Calculated properties

According to DFT-r2SCAN, KNi(CO3)2 [R-3, No. 148] has a spin wave stiffness of 74 meV Å² and an exchange stiffness of 0.24 pJ/m.
According to DFT-r2SCAN, CaH2P2O7 [C2/c, No. 15] (at a temperature of 300 K) has a four phonon percent of heat carrying phonons scattering of 8 and a tunnelling percent of conductivity of 10.
At the r²SCAN+rVV10 shifted to the HSE06 gap level, C12H11N3OS [P-1, No. 2] shows a Abbe number of 6.9.
At the r²SCAN with spin–orbit coupling level, lenaite (AgFeS2) shows a magnetic anisotropy constant of 0.036 MJ/m³ and a magnetic anisotropy energy of 0.019 meV per magnetic atom.
At the r²SCAN+rVV10 level, I-42d CdSiAs2(101) on I-42d AgGaS2(101) (remark: this method missed its lab check) shows a valence offset (film less substrate) of 0.13 eV and a conduction offset (film less substrate) of -0.34 eV.
According to DFT-r2SCAN, Ir-193 Moessbauer spectrometry of strontium titanium iridium oxide (SrTiIrO6) [P312, No. 149] has a quadrupole splitting (Ir) of 0.32 mm/s, a field gradient Vzz (Ir) of 1.99 ×10²¹ V/m² and a field gradient's asymmetry (Ir) of 0.43.
According to DFT-r2SCAN, the (001) surface of Ba3RuO7 [P4/mbm] (ending in half a plane of O over Ba2O) has a work function of 4.03 eV.
At the DFT-HSE06 level, the nitrogen–calcium complex (N(O)–Ca(Zr)) in baddeleyite (ZrO2) (remark: Ca_Zr–N_O(+5) may not be converged; the host may rearrange around Ca_Zr(0)) shows a binding energy (positive if they attract) (Ca_Zr(0) + N_O(+5) → Ca_Zr–N_O(+5)) of 1.13 eV.
According to r²SCAN with spin–orbit coupling, intermetallic VPdPt [Cmcm, No. 63] has an orbital moments (spins along [0.24 −0.02 1], V) of 0.028 μB and an orbital moments (spins along [0.59 1 0.15], V) of 0.023 μB.
According to DFT-r2SCAN, scandium zinc arsenide (Sc6ZnAs2) [P-62m, No. 189] has a Curie temperature of 726 K, a spin wave stiffness of 627 meV Å² and an exchange stiffness of 8.5 pJ/m.
At the DFT-r2SCAN level, Hf2FeIr2CuGa2 [P-4m2, No. 115] shows a field gradient Vzz (Hf) of 3.44 ×10²¹ V/m², a field gradient's asymmetry (Hf) of 0.87, a quadrupole coupling size (Hf) of 281 MHz and a highest NQR line (Hf) of 55.3 MHz.
According to r²SCAN with spin–orbit coupling, MnRuRhSi [F-43m] has a magnetic anisotropy constant of -0.038 MJ/m³ and a magnetic anisotropy energy of -0.012 meV per magnetic atom.
At the DFT-r2SCAN level, ε-VO(PO4) [Cc, No. 9] shows an electron polaron mass of 6.5 m_e.
According to r²SCAN with spin–orbit coupling, lanthanum manganese rhodium antimonide (La2MnRh3Sb4) [P-4m2, No. 115] has an orbital moments (spins along c, Mn) of 0.019 μB and an orbital moments (spins along a, Mn) of 0.024 μB.
According to r²SCAN+rVV10, Au-197 Moessbauer spectrometry of intermetallic SrPtAuBi2 [P21/m, No. 11] has a quadrupole splitting (Au) of 0.53 mm/s, a field gradient Vzz (Au) of 4.78 ×10²¹ V/m² and a field gradient's asymmetry (Au) of 0.55.
According to r²SCAN with spin–orbit coupling, intermetallic Mn6GaAl [P4/mmm, No. 123] has an orbital moments (spins along c, Ga) of 0.000 μB and an orbital moments (spins along a, Ga) of -0.002 μB.
According to GW (G₀W₀@HSE06), PbSnTe2 [P4/mmm] has a theoretical band gap of 0.38 eV.
According to DFT-r2SCAN, ZrIrGa4 [Cmcm] has a quadrupole coupling size (Ir) of 291 MHz and a highest NQR line (Ir) of 146 MHz.
At the r²SCAN+rVV10 level, a Ge(110)/Si(110) stack, lattice match 3 (remark: this method missed its lab check) shows a conduction offset (film less substrate) of 0.31 eV. In the lab, the interface of Si with Ge shows a conduction band offset of 0.222 eV (in size, 298 K, n-Ge on p-Si heterojunction, capacitance-voltage).
According to r²SCAN+rVV10 with HSE06 band edges, I4/mmm CaO2(001) on I4/mmm SrO2(001) (remark: this method missed its lab check) has a conduction offset (film less substrate) of 0.02 eV.
At the r²SCAN with spin–orbit coupling level, p-type carriers in Sr5Ge2N6 [C2/c, No. 15] shows a highest power factor over relaxation time (300 K) of 7.5 ×10¹⁰ W/(m K² s), a highest power factor over relaxation time (600 K) of 13 ×10¹⁰ W/(m K² s) and a highest power factor over relaxation time (900 K) of 15 ×10¹⁰ W/(m K² s).
According to r²SCAN+rVV10, P-6m2 LiPd(10-10) on Pnma Sb2Se3(100) (remark: this method failed a lab check: work of separation) has a work of separation of 1.58 J/m².
According to r²SCAN+rVV10, CoOs(NH3)6(SCN)6 [P-1, No. 2] has a field gradient Vzz (Os) of -21.1 ×10²¹ V/m² and a field gradient's asymmetry (Os) of 0.64.
According to r²SCAN with spin–orbit coupling, MgCoAs [Pnma] has a magnetic anisotropy constant of 0.11 MJ/m³ and a magnetic anisotropy energy of 0.031 meV per magnetic atom.
According to DFT-r2SCAN, titanium nickel arsenide (TiNiAs) [P-62m, No. 189] has a slowest magnon speed of 67 km/s.
At the DFT-r2SCAN level, Ir-193 Moessbauer spectrometry of intermetallic BaIr2In9 [P6/mmm, No. 191] shows a quadrupole splitting (Ir) of -0.15 mm/s, a field gradient Vzz (Ir) of -1.00 ×10²¹ V/m² and a field gradient's asymmetry (Ir) of 0.00.
According to r²SCAN+rVV10, Au-197 Moessbauer spectrometry of C16H18Au2Cl2S2 [P21/c, No. 14] has a quadrupole splitting (Au) of -5.32 mm/s, a field gradient Vzz (Au) of -50.1 ×10²¹ V/m² and a field gradient's asymmetry (Au) of 0.13.
According to r²SCAN with spin–orbit coupling, intermetallic Mn2PdAu9 [P4/mmm, No. 123] has an orbital moments (spins along c, Mn) of -0.003 μB and an orbital moments (spins along a, Mn) of 0.003 μB.
According to r²SCAN with HSE06 band edges, the TaNi2Ga/Si(111) interface (remark: this method failed its lab check) has an electron barrier of 0.57 eV and a hole barrier of 0.55 eV.
At the DFT-r2SCAN level, intermetallic BaSr3Ca8 [Cm, No. 8] shows a magnetic moment of 0.00 μB per atom.
At the r²SCAN with spin–orbit coupling level, intermetallic ScHfFeCu [P4mm, No. 99] shows a magnetic anisotropy constant of 0.51 MJ/m³ and a magnetic anisotropy energy of 0.21 meV per magnetic atom.
At the DFT-r2SCAN level, potassium ruthenium vanadium oxide (KRuV2O8) [C2/m, No. 12] shows an electron density of states mass of 4.5 m_e, an effective density of conduction states at 300 K of 2.4e+20 per cm³, a distance to the next conduction band of its spin of 0.20 eV, a hole mass of 5.9 m_e, a hole density of states mass of 8.2 m_e and an effective density of valence states at 300 K of 5.9e+20 per cm³.